With r2SCAN, we obtain for θ-dinickel silicide in #194 a heat of formation of -0.48 eV atom⁻¹. Experimentally, Ni2Si (δ, orthorhombic, Pnma) has a formation enthalpy of -33.6 kcal/mol.

Calculations on V4Se3S5 in #8 with HSE06+D3(BJ) (remark: doubtful) yield a heat of formation of -1.01 eV atom⁻¹.

With MACE-MPA-0 (machine-learned potential), we obtain for La2CuAl3 in #8 a heat of formation of -0.41 eV atom⁻¹.

With PET-OMat-S (machine-learned potential), we obtain for TaTiNb4Si4 in #83 a heat of formation of -0.70 eV atom⁻¹.

With r²SCAN+D3(BJ), we obtain for Cs2RbWCl6 in #225 a heat of formation of -1.66 eV atom⁻¹.

With rev-vdW-DF2, we obtain for CuHf2As3 in #115 a heat of formation of -0.72 eV atom⁻¹.

Calculations on CaMgInZn3 in #139 with PBEsol yield a heat of formation of -0.10 eV atom⁻¹.

With optB88-vdW, we obtain for AgAl2O3Cl in Cm a heat of formation of -2.32 eV atom⁻¹.